## amorphous InGaZnO4, In atom (bonded to 6 O; 3.77 Å from the defect) at an O vacancy (charge +2; the missing O was bonded to 2 Ga and 1 Zn; nearest metals Ga at 1.6 Å, Zn at 1.9 Å, Zn at 2.5 Å, Ga at 2.8 Å and Zn at 3.1 Å)
LAK on r2SCAN geometries results
remark: such values missed their lab check, which had only other elements; a learned potential made the glass; includes a lasting rearrangement of the glass
C_Q(¹¹⁵In): -220 MHz